Simulation summary

We ran GGA-PBE on tetragonal yttrium nickel borocarbide in I4/mmm (remark: doubtful: the average over energy may be far from the value at the Fermi level itself, and can even change the other way) and found that its mean density of states in a window of roughly ±0.4 eV centred on E<sub>F</sub> is 0.407 states/eV per atom. We ran LDA on a neutral tin self-interstitial (Sn<sub>i</sub>) in trigonal SnSi<sub>3</sub>Ge<sub>4</sub> in P3m1 (32 atoms per supercell) and found that its mean density of states in a window of roughly ±0.4 eV centred on E<sub>F</sub> is 0.150 states/eV per atom. We ran GGA-PBEsol on a neutral vacancy on the hafnium sublattice (V<sub>Hf</sub>) in trigonal Ti<sub>2</sub>HfCN<sub>2</sub> in P-3m1 (24 atoms per supercell) and found that its mean density of states in a window of roughly ±0.4 eV centred on E<sub>F</sub> is 0.218 states/eV per atom. When Sn4S5Te2Se in Cm is calculated with GGA-PBEsol, the mean density of states in a window of roughly ±0.4 eV centred on E<sub>F</sub> is 0.187 states/eV per atom and the Sn<sub>4</sub>S<sub>5</sub>Se<sub>3</sub>–Sn<sub>4</sub>S<sub>5</sub>Te<sub>3</sub> mixing energy (R3m endmembers as reference) is -1.411 meV per atom. We ran PW91 on C54 titanium disilicide and found that its mean density of states in a window of roughly ±0.4 eV centred on E<sub>F</sub> is 0.362 states/eV per atom. When monoclinic Pt<sub>3</sub>Li<sub>2</sub> in C2/m is calculated with LAK (remark: doubtful), the mean density of states in a window of roughly ±0.4 eV centred on E<sub>F</sub> is 0.376 states/eV per atom. When tin substituting for aluminum (Sn<sub>Al</sub>) (site 3 of 3) in orthorhombic TiTaAl<sub>6</sub> in Cmmm (on 1 of 24 sublattice sites) is calculated with r²SCAN, the mean density of states in a window of roughly ±0.4 eV centred on E<sub>F</sub> is 0.273 states/eV per atom. When bromine substituting for sulfur (Br<sub>S</sub>) (next to 3 Sb) in hexagonal SbNbS<sub>4</sub> in P-6m2 (on 1 of 16 sublattice sites) is calculated with r2SCAN+D3(BJ)-ATM+SOC (remark: doubtful), the mean density of states in a window of roughly ±0.4 eV centred on E<sub>F</sub> is 0.494 states/eV per atom. When a neutral vacancy on the sulfur sublattice (V<sub>S</sub>) in hexagonal TaWS<sub>2</sub>Se<sub>2</sub> in P-6m2 (24 atoms per supercell) is calculated with PBE+D3(BJ), the mean density of states in a window of roughly ±0.4 eV centred on E<sub>F</sub> is 0.456 states/eV per atom. We ran r²SCAN on a neutral ruthenium vacancy (V<sub>Ru</sub>) in cubic ruthenium metal in Fm-3m (27 atoms per supercell) and found that its mean density of states in a window of roughly ±0.4 eV centred on E<sub>F</sub> is 1.044 states/eV per atom. We ran GGA-PBE on a neutral Pt vacancy in Pt in Fm-3m (27-atom cell) and found that its mean density of states in a window of roughly ±0.4 eV centred on E<sub>F</sub> is 1.501 states/eV per atom. We ran r²SCAN on zirconium substituting for hafnium (Zr<sub>Hf</sub>) in trigonal HfWCN in P3m1 (on 1 of 9 sublattice sites) and found that its mean density of states in a window of roughly ±0.4 eV centred on E<sub>F</sub> is 0.372 states/eV per atom. When Pt4Ag4MgPb3 in Pmm2 is calculated with LDA, the mean density of states in a window of roughly ±0.4 eV centred on E<sub>F</sub> is 0.492 states/eV per atom. When a neutral Al-on-Ni antisite in Ni4Al3Sn in Im-3m (32-atom cell) is calculated with GGA-PBEsol, the mean density of states in a window of roughly ±0.4 eV centred on E<sub>F</sub> is 0.301 states/eV per atom. We ran rev-vdW-DF2 on ZrSeTe in P3m1 and found that its mean density of states in a window of roughly ±0.4 eV centred on E<sub>F</sub> is 0.274 states/eV per atom. We ran PBE+SOC on lithium substituting for gold (Li<sub>Au</sub>) in hexagonal LaAuSn in P6<sub>3</sub>mc (25% Li doping, +1.2% biaxial strain in the (0001) plane) and found that its mean density of states in a window of roughly ±0.4 eV centred on E<sub>F</sub> is 0.235 states/eV per atom. We ran r²SCAN on a substitutional arsenic dopant (As<sub>Ge</sub>) in BC8 germanium (on 1 of 32 sublattice sites) and found that its mean density of states in a window of roughly ±0.4 eV centred on E<sub>F</sub> is 0.236 states/eV per atom. When tetragonal Pt<sub>2</sub>GeSi in P4mm is calculated with RPBE, the mean density of states in a window of roughly ±0.4 eV centred on E<sub>F</sub> is 0.185 states/eV per atom. When platinum substituting for ruthenium (Pt<sub>Ru</sub>) in cubic Laves phase LaRu<sub>2</sub> (on 1 of 16 sublattice sites) is calculated with GGA-PBE, the mean density of states in a window of roughly ±0.4 eV centred on E<sub>F</sub> is 1.344 states/eV per atom. When antimony substituting for sulfur (Sb<sub>S</sub>) in trigonal vanadium disulfide in P-3m1 (with 25% antimony) is calculated with PBE+D3(BJ), the mean density of states in a window of roughly ±0.4 eV centred on E<sub>F</sub> is 0.677 states/eV per atom, the degree of spin polarisation around E<sub>F</sub> is 10.88 %, the total spin magnetic moment of the cell is 0.835 μ_B and the largest atomic spin magnetic moment is 0.421 μ_B. We ran r²SCAN on Ni substituting for Zn (14-fold site) in Y2Zn17 in R-3m (2.94% Ni) and found that its mean density of states in a window of roughly ±0.4 eV centred on E<sub>F</sub> is 0.284 states/eV per atom. When HfTa2Nb3N6 in Pm is calculated with rev-vdW-DF2, the mean density of states in a window of roughly ±0.4 eV centred on E<sub>F</sub> is 0.270 states/eV per atom. We ran AM05 on tetragonal Li<sub>2</sub>Mg<sub>3</sub>As<sub>2</sub>S in P4/mmm and found that its mean density of states in a window of roughly ±0.4 eV centred on E<sub>F</sub> is 0.184 states/eV per atom. When hexagonal Nb<sub>3</sub>C<sub>2</sub>N in P6<sub>3</sub>22 is calculated with AM05, the mean density of states in a window of roughly ±0.4 eV centred on E<sub>F</sub> is 0.450 states/eV per atom and the NbN–NbC mixing energy (P63/mmc endmembers as reference) is -8.065 meV per atom.